{"compound": "Ag3CuS2", "space_group": "I41/amd", "method": "rev-vdW-DF2", "formation energy [eV per atom]": -0.1}